First-principles data

gaseous [(InBr3)2]⁻, doublet, anion of: indium tribromide dimer by ωB97X-D3(BJ) → minimum Hirshfeld atomic charge q(In) 0.27 e, most positive In net atomic charge by Hirshfeld partitioning 0.41 e, minimum Hirshfeld atomic charge q(Br) -0.36 e, most positive Br net atomic charge by Hirshfeld partitioning -0.17 e, lowest Hirshfeld spin population among the indium atoms 0.01, highest Hirshfeld atomic spin density on any In atom 0.57